Calculated properties

Compound; Space group; Case; Functional; Remark; Result
Mg2Sn2STe3; P4mm; -; HSE06; doubtful; imaginary part of the refractive index at 589 nm 1.561
tetragonal Mo₂N; -; -; GGA-PBEsol; doubtful: two programs disagree under PBEsol; "imaginary part of the refractive index at 589 nm 3.497; imaginary part of the refractive index at 193 nm 2.555"
Hg₃CdS₂Se₂; No. 35; -; GGA-PBEsol; doubtful: two programs disagree under PBEsol; imaginary part of the refractive index at 589 nm 0.942
CrFeIr₂; No. 10; -; GGA-PBEsol; doubtful; "imaginary part of the refractive index at 589 nm 5.159; imaginary part of the refractive index at 193 nm 2.521"
tetragonal Bi₄Ti₃O₁₂; -; at 5 GPa; HSE06; -; imaginary part of the refractive index at 589 nm 0.000
Au2CdGeS4; Pmn21; on the lattice of Ag2CdGeS4; GGA-PBEsol; doubtful; imaginary part of the refractive index at 589 nm 0.412
CrMn3Ni2; Amm2; +2.4% biaxial strain in the (001) plane; r²SCAN; doubtful: two programs disagree under PBEsol; "imaginary part of the refractive index at 589 nm 5.527; imaginary part of the refractive index at 193 nm 2.098"
Ba2BiSbO6; Cm; -; TASK; doubtful; imaginary part of the refractive index at 589 nm 0.274
Ag₄C₄N₄Te₃S; No. 6; +3% equibiaxial strain in (001); GGA-PBEsol; doubtful; imaginary part of the refractive index at 589 nm 0.160
Au₂HgSiS₃Se; No. 8; -; GGA-PBEsol; doubtful: two programs disagree under PBEsol; imaginary part of the refractive index at 589 nm 0.977
W₆NiGa; No. 200; -; r²SCAN; doubtful: two programs disagree under PBEsol; "imaginary part of the refractive index at 589 nm 3.714; imaginary part of the refractive index at 193 nm 2.461"
ordered W₀.₇₅Mo₀.₂₅O₃; No. 107; uniaxial [100] strain of +2.4%, laterally clamped; HSE06; doubtful; imaginary part of the refractive index at 589 nm 0.022